Calculated properties

Within DFT-PBEsol, the (0 0 1) face of Zr6NbRh5 (Immm) (6.9 Å thick layer) is found to have a calculated E_gap of 0.00 eV. Within r²SCAN+rVV10, the (1 1 0) face of Ta3WMo2 (P4/mmm) (6.8 Å thick layer) is found to have a calculated E_gap of 0.00 eV. CuMoO4 (Cmcm) was studied in HISS, where its calculated E_gap equals 4.43 eV. Within DFT-r2SCAN, Lu2V3O8 (C2/m) (remark: doubtful: the gap is so narrow that the bands may be crossed or inverted) is found to have a calculated E_gap of 0.08 eV.